At the r2SCAN+rVV10 level, a phosphorus substitutional on carbon (P_C) (site 1 of 2) in Zr4NiC3 (P63/mmc) (1-in-18 replacement) shows a N(E) within ~0.4 eV of E_F of 0.310 states/eV per atom. At the HSE06 hybrid DFT level, a neutral Ag vacancy (site 3 of 7) in Ag14GaGe (Amm2) (32-atom cell) shows a N(E) within ~0.4 eV of E_F of 0.256 states/eV per atom. At the HSE06 hybrid DFT level, Rh2AgSn4 (R-3m) shows a N(E) within ~0.4 eV of E_F of 0.331 states/eV per atom. According to DFT-LDA, SnIn2GeP4 (Fmm2) has a N(E) within ~0.4 eV of E_F of 0.172 states/eV per atom.